formula & space group & system & method & density of states within about 0.2 eV of the Fermi energy [states/eV per atom] & average Fermi velocity [10⁵ m/s] & spin polarization ratio near the Fermi energy [%] & highest spin moment of any atom [μB] & E$_{MCA}$ (positive: easy axis, negative: easy plane) [meV atom⁻¹] & magneto-crystalline anisotropy energy (MAE) per volume (positive values favour an easy axis) [MJ/m³] \\
\hline
Co2PtPd & Pmmm & on the lattice of Co2PtCu & GGA-PBEsol & 1.019 & 3.495 & -62.72 & 1.747 & 0.335 & 4.489 \\